DFT results

r²SCAN predicts that SnSrN2 (I-42d) (remark: elastically unstable) has a C11 of 229 GPa, a C12 of 64.4 GPa, a C13 of 70.3 GPa, a C33 of 78.9 GPa, a C44 of 53.1 GPa and a C66 of -4.2 GPa.

r²SCAN predicts that Ga5La4Ca (P4/mmm) has a ⟨V_Bader⟩(Ca) of 14.8 Å^3, a ⟨V_Bader⟩(La) of 24.8 Å^3 and a ⟨V_Bader⟩(Ga) of 29.9 Å^3.

r²SCAN+rVV10 predicts that Fr2TlCuBr6 (Fm-3m) has an imaginary part of the dielectric constant due to interband transitions at 0.5 eV of 10, an imaginary part of the dielectric constant due to interband transitions at 0.75 eV of 11, an imaginary part of the dielectric constant due to interband transitions at 1 eV of 9.2, an imaginary part of the dielectric constant due to interband transitions at 1.25 eV of 7.5, an imaginary part of the dielectric constant due to interband transitions at 1.5 eV of 6.0 and an imaginary part of the dielectric constant due to interband transitions at 2 eV of 0.81.

r²SCAN gives CdHgTl2F6 (C2/m) an average volume per atom of 17.4 Å³ per atom.

r²SCAN gives BaH6F8 (P-62c) an E_g (r2SCAN, no SOC) of 8.64 eV.

r²SCAN gives L12 AgAu3 (Pm-3m) (remark: metallic, and in good metals electrons carry most of the heat) a B/G of 6.03, a speed of longitudinal sound waves of 3.21 km/s, a transverse elastic wave velocity v_t of 1.18 km/s, a Debye sound velocity v_D of 1.34 km/s, a Debye temperature of 154 K and a κ_ph,min of 0.46 W/(m·K).

r²SCAN+rVV10 predicts that C18H16N2S3 (C2/c) has a c-axis hole effective mass of 6.5 m_0.

r²SCAN+U shifted to the HSE06 gap gives Mn2CrO4 (C2/c) a computed E_onset − E_g of 0.09 eV, a threshold energy for direct absorption of 10 per micrometer of 3.52 eV, an optical absorption coefficient for vertical transitions at a wavelength of 589 nm of 0.00 per μm and a limiting efficiency of a 0.5-micrometre-thick solar cell based on the direct absorption spectrum of 7.9 %.

r²SCAN gives IrAl5 (I4/mcm) an ε_1 at 633 nm of 13 and an optical dielectric constant (imaginary part, 633 nm) of 25.

r²SCAN gives ZnAgMg3 (Pmmn) an unscreened plasma energy of the conduction electrons of 6.89 eV, a smallest principal Drude plasma energy ħω_p of 6.28 eV, a lowest-energy plasmon of 10.52 eV, a Q_LSP (−ε′/ε″) at 633 nm of 1.3, a solar absorptance α_s (opaque) of 20 % and a T_lum (film thickness 10 nm) of 19 %.

r²SCAN predicts that TaMgLaSrO6 (Pc) has a C44 of 99.0 GPa, a C55 of 94.1 GPa, a C66 of 71.6 GPa, a C15 of 2.6 GPa, a C25 of 0.2 GPa and a C35 of -0.7 GPa.

r²SCAN gives ScCuCsF6 (Imma) an E_hull of 5 meV atom⁻¹, an energy of cohesion of 4.75 eV per atom and a density ρ of 3.96 g/cc.

r²SCAN gives SrHo2CuO5 (Pnma) a formation energy of -3.03 eV per atom.

r²SCAN predicts that Sn2CuY2 (C2/m) has a formation energy of -0.69 eV per atom.

r²SCAN+rVV10 gives Fr2KLaCl6 (Fm-3m) an E_hull of 30 meV atom⁻¹, a density ρ of 3.77 g/cc and a formation energy with SOC of -2.511 eV per atom.

r²SCAN gives Mn3Al9Ge (P63/mmc) a 4p orbital population per Ge atom (occupied states) of 3.0 and a mean energy of the filled germanium 4p states measured from the Fermi level of -4.92 eV.